- double perovskite CaF6He2Zr: PET-MAD-S 1.6+D3(BJ) (machine-learned potential) V/N 15.7 Å³/atom
- fluorite-type iron disilicide, (110) face, 7.6 Å thick film: PET-OMAD-S (machine-learned potential) surface energy σ 1.77 J/m^2
- AgCl6Rb2Rh, thin (10-10)-oriented layer, ca. 12 Å thick, in the ordered crystal's own setting, outermost Rb sites occupied by Cs: HSE06 hybrid DFT computed direct gap E_g,dir 3.046 eV
- Rb4IrO4 [C2/m], (010) surface, 6.5 Å film: r2SCAN meta-GGA (remark: doubtful: two programs disagree under PBEsol) magnetization M 0.33 μB/atom
- Ag3CaGa3 [P21/m]: r2SCAN meta-GGA a 6.830 Å, b-axis length 4.385 Å, lattice constant c 9.516 Å, theoretical density 7.149 g/cm³, mean NN distance 2.700 Å, conventional unit cell angle β 111.0 deg
- S4SnW [C2/m]: DFT-LDA D(E) averaged from about 0.4 eV below to about 0.4 eV above E_F 0.416 states/eV per atom
- BrI3K2 [C2/m]: HSE06 hybrid DFT (remark: doubtful: it includes the strain energy of another functional's geometry) formation enthalpy -1.13 eV/atom
- P3RbZn4 [R-3m], point defect Si(P) (4-fold site), sublattice concentration 1/12: r2SCAN+D3(BJ) (remark: doubtful: the moment doesn't fit the electron count, so bands are partly filled on this k-mesh) total spin moment per cell 0.556 Bohr magnetons, largest single-site spin moment (m_max) 0.079 Bohr magnetons
- Nb6RuIn [Pm-3]: HSE06 hybrid DFT D(E) averaged from about 0.4 eV below to about 0.4 eV above E_F 0.574 states/eV per atom
- Al4Au8Y [C2/m], neutral point defect H(i), 26-site supercell: r2SCAN meta-GGA D(E) averaged from about 0.4 eV below to about 0.4 eV above E_F 0.300 states/eV per atom
- Au3C4Nb8Sn [Imm2]: PET-OMat-S (machine-learned potential) G_VRH 72.49 GPa, VRH-averaged elastic modulus E 190.4 GPa, highest phonon frequency at q = 0 for the cell used in the calculation 643.5 1/cm, mixing enthalpy with respect to P63/mmc Nb2AuC and P63/mmc Nb2SnC -17.90 meV atom⁻¹, Poisson's ratio (Voigt–Reuss–Hill average) 0.313, longitudinal wave speed c_L in a polycrystal 5.150 km s⁻¹
- Co3GaC [Pm-3m], S substituting for C, 1 in 7: HSE06 hybrid DFT D(E) averaged from about 0.4 eV below to about 0.4 eV above E_F 0.386 states/eV per atom
- As2OS2 [P1]: rVV10 (remark: without LO-TO splitting) highest optical phonon frequency at Γ 659 1/cm
- B2Co2Hf [I4/mmm], (100) face, 5.1 Å thick film: DFT-LDA D(E) averaged from about 0.2 eV below to about 0.2 eV above E_F 0.700 states/eV per atom
- BMoTa [Cmcm]: DFT (PBEsol) formation enthalpy -0.58 eV/atom
- As2Pd3 [Ibam], (010) face, 5.1 Å thick film: r2SCAN meta-GGA surface energy σ 0.68 J/m^2